First-principles data

Task: estimate the HSE06+D3 result for BSe (boron monoselenide) (R3̄m) (under an applied pressure of 3 GPa).
Answer: volume change -8.021 %

Task: estimate the PET-OMAD-S (machine-learned potential) result for As1 Ba4 In4 P3 (Pm).
Answer: formation energy -0.8 eV/atom

Q: What does PBEsol give for Ni1 Ru3 W2 (Cm) ((100) plane strained biaxially by +1.2%)?
A: The N(E) within ~0.2 eV of E_F is 1.080 states/eV per atom, the strain-induced change in total energy is 5.618 meV per atom and the average in-plane stress (tensile positive) is 5.322 GPa.

Q: What does r2SCAN give for BaBiSeS (R3m) (on the lattice of CaBiSeS)?
A: The N(E) within ~0.2 eV of E_F is 0.458 states/eV per atom and the average Fermi velocity is 4.665 10⁵ m/s.

Q: What does MACE-MPA-0 (machine-learned potential) give for V2TaMn3 (P4/mmm)?
A: The softest optical mode frequency at q = 0 (negative if unstable) is 94.37 cm⁻¹.

Q: What does PET-OMat-S (machine-learned potential) give for Ni1 Ru4 (I4/mmm)?
A: The elastic constant C44 is 175.8 GPa, the Poisson's ratio ν_H in the Hill approximation is 0.270, the polycrystalline P-wave velocity is 6.176 km s⁻¹, the speed of sound (shear waves, polycrystal) is 3.466 km s⁻¹ and the elastic-constant Debye temperature T_D is 484.6 K.

Q: What does r2SCAN give for In1 Se1 Tl1 (C2/m) ((001) plane strained biaxially by +0.5%)?
A: The cell length a is 13.24 Å, the b is 4.261 Å, the c-axis lattice parameter is 7.781 Å, the ρ_calc is 7.213 g cm⁻³, the mean nearest-neighbour (NN) spacing is 2.891 Å and the minimum first-shell distance around Tl is 3.045 Å.

Q: What does PET-OMat-S (machine-learned potential) give for Ni5AgP (P4/mmm)?
A: The softest optical mode frequency at q = 0 (negative if unstable) is 118.0 cm⁻¹.

Q: What does evGW0@r2SCAN give for a two-dimensional structure of Se1 Sn2 Te1?
A: The calculated E_g is 1.0 eV.

Q: What does r2SCAN give for Sr3WO6 (C2/m) (+2% biaxial strain in the (010) plane)?
A: The volume per atom is 15 A^3/atom.

Task: estimate the MACE-MPA-0 (machine-learned potential) result for Cd1 Cs1 Sb1 (P6₃mc).
Answer: elastic constant C44 2.05 GPa and Poisson's ratio ν_H in the Hill approximation 0.330

Q: What does SCAN give for LaPd6Pb (P4/mmm)?
A: The N(E) within ~0.2 eV of E_F is 0.250 states/eV per atom.

Task: estimate the PBEsol result for Co2 Sn3 (P4̄c2).
Answer: formation energy 0.0 eV/atom

Q: What does PBEsol give for Ti2Nb2MoNi (P4mm) (+1.5% biaxial strain in the (110) plane)?
A: The N(E) within ~0.2 eV of E_F is 1.040 states/eV per atom, the strain-induced change in total energy is 3.247 meV per atom and the average in-plane stress (tensile positive) is 2.387 GPa.

Task: estimate the mBEEF result for Au1 Fe2 N1 W1 (P4/mmm) (keeping the CrFe₂AuN lattice).
Answer: net magnetization 1.0 μB per atom

Task: estimate the r2SCAN result for MgCu2SiS2TeSe (Cm) (Cm order with 67% unlike pairs).
Answer: cell length a 8.006 Å, b 7.960 Å, c-axis lattice parameter 6.636 Å, ρ_calc 4.367 g cm⁻³ and mean nearest-neighbour (NN) spacing 2.299 Å

Task: estimate the SevenNet-0 (machine-learned potential) result for HfGeO₄ (hafnium germanate) (I4̄m2).
Answer: polycrystalline shear modulus in the Voigt-Reuss-Hill approximation 53.80 GPa, Young's modulus (Voigt–Reuss–Hill average) 145.9 GPa, elastic constant C11 271.2 GPa, elastic constant C12 106.6 GPa, elastic constant C13 136.3 GPa and elastic constant C33 220.0 GPa

Q: What does r2SCAN give for Sn4 V1 (I4̄2m) (remark: doubtful)?
A: The maximum atom-resolved spin moment is 1.947 Bohr magnetons.

Task: estimate the PET-MAD-S 1.6 (machine-learned potential) result for Nb1 Ru4 Ta3 (I4/mmm).
Answer: softest optical mode frequency at q = 0 (negative if unstable) 85.03 cm⁻¹

Task: estimate the PBEsol result for In1 Mn1 Pt1 Ti1 (F4̄3m) (remark: doubtful).
Answer: N(E) within ~0.2 eV of E_F 1.222 states/eV per atom, average Fermi velocity 2.277 10⁵ m/s, near-E_F spin polarization -49.30 % and maximum atom-resolved spin moment 2.574 Bohr magnetons

Q: What does LDA give for IrGa2O6 (Pnnm) (remark: doubtful: it includes the strain energy of another functional's geometry)?
A: The formation energy is -1.6 eV/atom.

Task: estimate the CHGNet 0.3.0 (machine-learned potential) result for Ba1 Hf1 O8 Sb2 (P3̄m1).
Answer: softest optical mode frequency at q = 0 (negative if unstable) -114.0 cm⁻¹

Task: estimate the mBEEF result for C₂₆H₈Br₂F₁₄N₂O₄ (P1̄) (under an applied pressure of 1 GPa) (remark: doubtful).
Answer: harmonic mean of the directional hole effective masses 4.982 m0

Task: estimate the PBEsol result for Al1 Cs2 I6 Na1 (P3̄m1).
Answer: harmonic mean of the directional hole effective masses 0.987 m0